Computed values

Within HISS, a near-interface O vacancy with 2 N substituted for 2 O beside it, for amorphous HfO2 on amorphous InGa3Zn2O8 (within non-crystalline HfO2, 0.2 Å from interface no. 1) (remark: one site in one model; includes a wider rearrangement of the stack; the defect moves or rebonds away from this site; a nearby site is lower; a lower state of another sort isn't counted; the same calculation in HSE06 missed its lab check) is found to have a (+4/+3) charge transition level above the a-InGa3Zn2O8 VBM of 1.59 eV.
a near-interface O vacancy with 2 N substituted for 2 O beside it, for amorphous Al2O3 on amorphous InGa3Zn2O8 (within non-crystalline InGa3Zn2O8, 0.3 Å from interface no. 1) was studied in r2SCAN meta-GGA (remark: one site in one model; a metastable level in HSE06; includes a wider rearrangement of the stack; the same calculation in HSE06 missed its lab check), where its (+2/+1) charge transition level above the a-InGa3Zn2O8 VBM equals 0.54 eV.